First-principles data

When a gold-on-palladium substitution in AgPd₂Mg (P4/mmm, no. 123) (1/16 substitution) is calculated with r2SCAN meta-GGA, the energy of substitution is -0.09 eV. When a selenium-on-nitrogen substitution (site 5 of 5) in ordered In₀.₈Al₀.₂N (R3m, no. 160) (1/15 substitution) is calculated with MACE-MPA-0 (machine-learned potential), the energy of substitution is 0.28 eV. When Mn substituting for Fe (next to 4 B, 8 Co, 1 Fe and 2 Ni) in Fe3Co4NiB4 (Cmm2) (1 in 9) is calculated with r2SCAN meta-GGA, the energy of substitution is -0.23 eV. When Ga substituting for Ge in Sr2GeAsSb (P-1) (1 in 6) is calculated with DFT (PBEsol), the energy of substitution is -0.25 eV. We ran r2SCAN meta-GGA on a fluorine-on-sulfur substitution in NbS (P3̄m1, no. 164) (1/18 substitution) and found that its energy of substitution is -0.73 eV. We ran optB88-vdW on Al substituting for Co in MgLa2Co2 (P4/mbm) (1 in 12) (remark: doubtful: it includes the strain energy of another functional's geometry) and found that its energy of substitution is 0.30 eV. When a platinum-on-ruthenium substitution in AgRuSc₄ (P4/mmm, no. 123) (1/4 substitution) is calculated with DFT (PBEsol), the energy of substitution is -0.99 eV. We ran r2SCAN meta-GGA on a chromium-on-phosphorus substitution in Ag₃PSe₄ (Pmn2₁, no. 31) (1/4 substitution) and found that its energy of substitution is -0.31 eV. When an antimony-on-silicon substitution in V₅Si₃ (P6₃/mcm, no. 193) (1/12 substitution) is calculated with DFT (PBEsol), the energy of substitution is 1.73 eV. We ran r2SCAN+rVV10 on a chlorine-on-sulfur substitution (site 4 of 5) in ordered Ge₂Sb₂S₂.₅Te₂.₅ (P1, no. 1) (1/10 substitution) (remark: doubtful: it includes the strain energy of another functional's geometry) and found that its energy of substitution is -0.12 eV. We ran r2SCAN meta-GGA on a platinum-on-iron substitution in Fe₂YSiP (I4mm, no. 107) (1/10 substitution) and found that its energy of substitution is -1.07 eV. We ran HSE06 hybrid DFT on a rhodium-on-mercury substitution in β-HgS (F4̄3m, no. 216) (1/16 substitution) (remark: doubtful: it includes the strain energy of another functional's geometry) and found that its energy of substitution is 0.61 eV.